Simulation summary

- amorphous In-Ga-Zn oxide (In:Ga:Zn = 5:1:3), In atom (bonded to 4 O at 2.00 to 2.13 Å), defect-free, quenched sample 5: LAK on r²SCAN geometries (remark: such values missed their lab check, which had only other elements; a learned potential made the glass) ¹¹⁵In NQCC (C_Q) 195 MHz
- a-In-Ga-O (cation ratio In:Ga = 1:5), O atom (bonded to 1 In and 2 Ga; 2.91 Å from the defect) (the lower in coupling of 2 such) at an O vacancy (charge +2; the missing O was bonded to 1 In and 2 Ga; nearest metals In at 1.9 Å, Ga at 2.0 Å, Ga at 2.6 Å, Ga at 2.7 Å and In at 3.3 Å): LAK on r²SCAN geometries (remark: such values missed their lab check; a learned potential made the glass; includes a lasting rearrangement of the glass; the sign means little, as η is near 1) C_Q (e²qQ/h) of ¹⁷O -3.74 MHz
- bixbyite In2O3 [Ia-3], Ga on In's site next to interstitial O, charge +1, spin 1/2, on the In site with 6 O at a mean 2.19 Å, about C1 symmetry: HSE06 net unpaired spin on all gallium atoms combined -0.01 electrons, net unpaired spin on all indium atoms combined 0.00 electrons, net unpaired spin on all oxygen atoms combined 1.01 electrons
- amorphous In-Ga-Zn oxide (In:Ga:Zn = 10:1:1), In atom (bonded to 6 O; 2.64 Å from the defect) at interstitial H (charge +1; as a hydroxyl; nearest metals In at 2.4 Å, In at 2.6 Å, In at 2.7 Å, In at 2.8 Å and In at 3.1 Å): r²SCAN (remark: not checked against measurements; a learned potential made the glass; without the cell's charged background, about 0.2 eV higher per unit of positive charge; with the core hole its sign may differ) initial-state indium 1s core-electron binding energy minus its mean value in the film without defects 0.34 eV, ΔE_B(In 1s, initial state) with respect to the same site in the defect-free cell -0.06 eV